Calculated properties

r2SCAN meta-GGA gives hexagonal Pd5Ba (space group P6/mmm) a root mean square Fermi speed of 0.38 ×10⁶ m/s, a coupling weighted logarithmic mean phonon energy of 9.5 meV, a coupling weighted root mean square phonon energy of 12 meV, a lambda times mean square phonon energy of 56 meV², a phonon energy below which half of lambda lies of 9.7 meV and a highest phonon energy of 30 meV. PBEsol + spin-orbit coupling gives tetragonal BiZrSc (space group P4/nmm) a root mean square Fermi speed of 0.33 ×10⁶ m/s, a coupling weighted logarithmic mean phonon energy of 12 meV, a coupling weighted root mean square phonon energy of 16 meV, a lambda times mean square phonon energy of 120 meV², a phonon energy below which half of lambda lies of 13 meV and a highest phonon energy of 29 meV. PBEsol + spin-orbit coupling predicts that tetragonal Al4Pt3PdSr2 (space group P-4m2) has a root mean square Fermi speed of 0.51 ×10⁶ m/s, a coupling weighted logarithmic mean phonon energy of 9.9 meV, a coupling weighted root mean square phonon energy of 17 meV, a lambda times mean square phonon energy of 120 meV², a phonon energy below which half of lambda lies of 9.3 meV and a highest phonon energy of 39 meV. r2SCAN meta-GGA predicts that tetragonal AgNiSc2 (space group P4/mmm) has a root mean square Fermi speed of 0.54 ×10⁶ m/s, a coupling weighted logarithmic mean phonon energy of 11 meV, a coupling weighted root mean square phonon energy of 14 meV, a lambda times mean square phonon energy of 110 meV², a phonon energy below which half of lambda lies of 9.6 meV and a highest phonon energy of 32 meV. r2SCAN meta-GGA predicts that TiW3 (space group Fm-3m) has a root mean square Fermi speed of 0.65 ×10⁶ m/s, a coupling weighted logarithmic mean phonon energy of 18 meV, a coupling weighted root mean square phonon energy of 22 meV, a lambda times mean square phonon energy of 180 meV², a phonon energy below which half of lambda lies of 19 meV and a highest phonon energy of 38 meV. r2SCAN meta-GGA gives tetragonal Ga4Ti2Zr (space group I4/mmm) a root mean square Fermi speed of 0.40 ×10⁶ m/s, a coupling weighted logarithmic mean phonon energy of 16 meV, a coupling weighted root mean square phonon energy of 20 meV, a lambda times mean square phonon energy of 180 meV², a phonon energy below which half of lambda lies of 13 meV and a highest phonon energy of 41 meV. r2SCAN meta-GGA predicts that BaMg6Ag4 (space group P-6m2) has a root mean square Fermi speed of 0.54 ×10⁶ m/s, a coupling weighted logarithmic mean phonon energy of 11 meV, a coupling weighted root mean square phonon energy of 16 meV, a lambda times mean square phonon energy of 120 meV², a phonon energy below which half of lambda lies of 9.4 meV and a highest phonon energy of 32 meV. r2SCAN meta-GGA gives PrNiGe2 (space group Cmcm) a root mean square Fermi speed of 0.59 ×10⁶ m/s, a coupling weighted logarithmic mean phonon energy of 15 meV, a coupling weighted root mean square phonon energy of 17 meV, a lambda times mean square phonon energy of 120 meV², a phonon energy below which half of lambda lies of 15 meV and a highest phonon energy of 33 meV. r2SCAN meta-GGA gives tetragonal In3AuSr (space group I4mm) a root mean square Fermi speed of 0.93 ×10⁶ m/s, a coupling weighted logarithmic mean phonon energy of 8.0 meV, a coupling weighted root mean square phonon energy of 10 meV, a lambda times mean square phonon energy of 47 meV², a phonon energy below which half of lambda lies of 8.6 meV and a highest phonon energy of 22 meV. r2SCAN meta-GGA gives cubic Ga3RuHo (space group Pm-3m) a root mean square Fermi speed of 0.49 ×10⁶ m/s, a coupling weighted logarithmic mean phonon energy of 13 meV, a coupling weighted root mean square phonon energy of 16 meV, a lambda times mean square phonon energy of 110 meV², a phonon energy below which half of lambda lies of 14 meV and a highest phonon energy of 31 meV. r2SCAN meta-GGA gives tetragonal Au2YSi2 (space group I4/mmm) a root mean square Fermi speed of 0.84 ×10⁶ m/s, a coupling weighted logarithmic mean phonon energy of 13 meV, a coupling weighted root mean square phonon energy of 20 meV, a lambda times mean square phonon energy of 150 meV², a phonon energy below which half of lambda lies of 12 meV and a highest phonon energy of 60 meV. r2SCAN meta-GGA gives hexagonal InPtTm (space group P-62m) a root mean square Fermi speed of 0.44 ×10⁶ m/s, a coupling weighted logarithmic mean phonon energy of 9.9 meV, a coupling weighted root mean square phonon energy of 12 meV, a lambda times mean square phonon energy of 71 meV², a phonon energy below which half of lambda lies of 11 meV and a highest phonon energy of 23 meV. PBEsol + spin-orbit coupling gives niobium tin carbide MAX phase (space group P6_3/mmc) a root mean square Fermi speed of 0.65 ×10⁶ m/s, a coupling weighted logarithmic mean phonon energy of 23 meV, a coupling weighted root mean square phonon energy of 35 meV, a lambda times mean square phonon energy of 490 meV², a phonon energy below which half of lambda lies of 22 meV and a highest phonon energy of 81 meV. r2SCAN meta-GGA gives cubic BiBa3O (space group Pm-3m) a root mean square Fermi speed of 0.50 ×10⁶ m/s, a coupling weighted logarithmic mean phonon energy of 9.6 meV, a coupling weighted root mean square phonon energy of 13 meV, a lambda times mean square phonon energy of 69 meV², a phonon energy below which half of lambda lies of 8.8 meV and a highest phonon energy of 35 meV. r2SCAN meta-GGA gives orthorhombic Zr3GeN (space group Cmcm) a root mean square Fermi speed of 0.39 ×10⁶ m/s, a coupling weighted logarithmic mean phonon energy of 23 meV, a coupling weighted root mean square phonon energy of 29 meV, a lambda times mean square phonon energy of 300 meV², a phonon energy below which half of lambda lies of 22 meV and a highest phonon energy of 67 meV.